Calculated properties

w-AlN, (10-10) slab, 5.4 Å film; HSE06@PBE; VBM depth below vacuum: 6.57 eV; vs expt.: AlN (P63mc): ionisation energy = 9.5 eV (air-exposed epitaxial film, unchanged after sputter and anneal, synchrotron ARUPS)